With r2SCAN+rVV10, we obtain for AuIn$_{3}$P$_{2}$Te$_{2}$ [P-4m2, No. 115] a volume per atom of 29.0 A^3/atom.
With r2SCAN, we obtain for Pb$_{2}$CdS$_{2}$F$_{2}$ [P4$_{2}$/nmc, No. 137] a volume per atom of 20.8 A^3/atom.
With HSE06, we obtain for Bi$_{3}$NbO$_{7}$ [C222$_{1}$, No. 20] a calculated bandgap energy of 3.09 eV.
With r2SCAN, we obtain for the (1 1 0) MgTaOsIr surface [F-43m, No. 216] a WF of 4.53 eV.
With DD-r2SCANH with spin-orbit coupling, we obtain for Mg$_{4}$Se$_{3}$S [I-42m, No. 121] a calculated bandgap energy of 4.69 eV.
Calculations on Bi$_{4}$TeS$_{5}$ [P2/m, No. 10] with HSE06 with spin-orbit coupling yield a calculated bandgap energy of 0.56 eV.
Calculations on Gd2MgSiO6 [P21/c] with r2SCAN yield a crystallographic density D$_{x}$ of 7.30 g cm⁻³, an energy above the lowest-energy combination of other phases of 53 meV/atom and a cohesion energy of 6.54 eV/atom.
Calculations on SrScTi$_{3}$SiN$_{3}$ [Cmcm, No. 63] with r2SCAN yield a volume per atom of 14.9 A^3/atom.
With r2SCAN, we obtain for FeRhSi$_{2}$ [P2$_{1}$, No. 4] a bulk modulus B$_{0}$ of 189 GPa.
With r2SCAN+rVV10, we obtain for VO2F [Pcca] a shear modulus μ of 28 GPa and an E of 73 GPa.
Calculations on LiThTl$_{2}$ [Fm-3m, No. 225] with BEEF-vdW yield a formation energy per atom of -0.05 eV/atom.
With r2SCAN, we obtain for NaCu$_{3}$Mn$_{4}$O$_{12}$ [Im-3, No. 204] a mass loss as O$_{2}$ in the first decomposition step of 1.3 %.
With r2SCAN, we obtain for Mo4O7 [P-1] a formation energy per atom of -2.01 eV/atom.
Calculations on the (1 0 4) Zr$_{2}$Ni$_{5}$Rh surface [Amm2, No. 38] with r2SCAN yield a surface energy per unit area of 2.34 J/m2.
Calculations on AgInZrF$_{8}$ [Cc, No. 9] with HSE06 yield a calculated smallest valence-to-conduction band separation at the same k-point of 4.93 eV, a calculated band gap with SOC of 4.78 eV, a crystallographic density D$_{x}$ of 4.99 g cm⁻³ and an energy above the lowest-energy combination of other phases of 20 meV/atom.
With r2SCAN, we obtain for Ga$_{5}$Cr(BO$_{3}$)$_{6}$ [P-1, No. 2] a volume per atom of 8.6 A^3/atom.